Simulation summary

NaCuMnSe$_{2}$S (Cmcm) by r²SCAN -> local magnetic moment on Cu -0.14 μ_B, local magnetic moment on Mn 3.67 μ_B, local magnetic moment on Se -0.13 μ_B, local magnetic moment on S -0.13 μ_B